First-principles data

crystal	space group	functional	result
orthorhombic SrIrCu₃	Cmcm, #63	DFT-r2SCAN	average Bader charge of Sr 1.34 e; average Bader charge of Ir -0.80 e; average Bader charge of Cu -0.18 e
orthorhombic BaCaCuSi₃	Fmmm, #69	DFT-r2SCAN	average Bader charge of Ba 1.19 e; average Bader charge of Ca 1.44 e; average Bader charge of Cu -0.52 e; average Bader charge of Si -0.70 e
Y3Pd2In	P4/mmm	DFT-r2SCAN	average Bader charge of Y 1.59 e; average Bader charge of Pd -1.72 e; average Bader charge of In -1.34 e
orthorhombic TiMo₃Mn₂B₄	Amm2, #38	DFT-r2SCAN	average Bader charge of Ti 1.44 e; average Bader charge of Mo 0.66 e; average Bader charge of Mn 0.34 e; average Bader charge of B -1.03 e